{"formula": "amorphous form of Ga2O3", "case": "Ga atom (bonded to 5 O; 3.69 Å from the defect) at an O vacancy (charge 0; the missing O was bonded to 3 Ga; nearest metals Ga at 1.6 Å, Ga at 1.8 Å, Ga at 2.1 Å, Ga at 3.1 Å and Ga at 3.3 Å)", "xc": "DFT (r2SCAN)", "remark": "such values missed their lab check; a learned potential made the glass; the sign means little, as η is near 1", "nuclear quadrupole coupling constant C_Q of ⁷¹Ga [MHz]": 16.8, "η (EFG)": 0.99}
{"formula": "amorphous In-Ga mixed oxide with a molar In-to-Ga ratio of 1:5", "case": "Ga atom (bonded to 5 O; 3.93 Å from the defect) at an O vacancy holding two H (charge 0; as two H on metals; the missing O was bonded to 1 In and 2 Ga; nearest metals Ga at 1.6 Å, Ga at 2.1 Å, In at 2.4 Å, Ga at 3.2 Å and Ga at 3.6 Å)", "xc": "DFT (r2SCAN)", "remark": "such values missed their lab check; a learned potential made the glass", "nuclear quadrupole coupling constant C_Q of ⁷¹Ga [MHz]": 8.5, "η (EFG)": 0.70}
{"formula": "amorphous Ga-Zn oxide (Ga:Zn = 5:1)", "case": "Ga atom (bonded to 4 O; to 5 O without the defect; 3.14 Å from the defect) at interstitial H (charge +1; as a hydroxyl; nearest metals Ga at 2.4 Å, Ga at 2.5 Å, Ga at 2.7 Å, Ga at 3.1 Å and Ga at 3.4 Å)", "xc": "DFT (r2SCAN)", "remark": "such values missed their lab check; a learned potential made the glass; includes a lasting rearrangement of the glass", "nuclear quadrupole coupling constant C_Q of ⁷¹Ga [MHz]": 33.4, "η (EFG)": 0.30}
{"formula": "amorphous Ga-Zn mixed oxide with a molar Ga-to-Zn ratio of 2:1", "case": "Ga atom (bonded to 4 O at 1.79 to 1.88 Å) (the higher in coupling of 2 such), defect-free, quenched sample 4", "xc": "DFT (r2SCAN)", "remark": "such values missed their lab check; a learned potential made the glass", "nuclear quadrupole coupling constant C_Q of ⁷¹Ga [MHz]": -15.1, "η (EFG)": 0.26}